Q: What does PBEsol give for SnCd<sub>3</sub>S<sub>4</sub> [P4/mmm]?
A: The density of states within about 0.2 eV of the Fermi level is 0.139 states/eV per atom, the shear modulus (Hill average) is 32.76 GPa, the Young's modulus (Hill average) is 85.95 GPa, the elastic constant C11 is 110.6 GPa, the elastic constant C12 is 72.32 GPa and the elastic constant C13 is 43.73 GPa.